When the (11-20) surface of CsTlTe (P3m1) (14.9 Å film) is calculated with DFT (r2SCAN), the ionisation energy is 3.0 eV.